First-principles data

formula	symmetry	system	functional	remark	result
cubic O3Y2	#206	Al atom occupying an Y lattice site paired with interstitial O (Al_Y–O_i), charge +2, on the Y site with 6 O at 2.25 to 2.33 Å, atom: Al with 5 O at 1.83 to 1.95 Å, part of the defect	r²SCAN	-	Bader charge of Al (ground state) 2.49 e
hydroxylated α-Al2O3(0001) surface with 15.3 bridging OH groups per nm²	-	Al atom (in AlBr; bonded to Br, and to 3 O of the surface) of the adsorbed product of the step O-H* + O-AlBr2* → (O)2AlBr* + HBr (earlier: AlBr3 monomer binds at O-H and loses Br as HBr), coverage 0.73 × 10¹⁴ cm⁻²	r2SCAN on r2SCAN+rVV10 geometries	the product may have lower forms	Bader charge of Al (ground state) 2.45 e; Bader charge of Al (with the core hole, counting its charge) 2.80 e; adsorbate's gain of Bader electrons with the core hole (which overstates the charge transfer) 0.38